Calculated properties

C$_{16}$H$_{4}$F$_{6}$P$_{2}$S$_{2}$ (No. 2) by DD-RSH-CAM => computed band gap 3.24 eV
Ga$_{7}$N$_{3}$As$_{3}$Sb (No. 44) by r²SCAN => longest distance from As to its first shell of neighbours 2.393 Å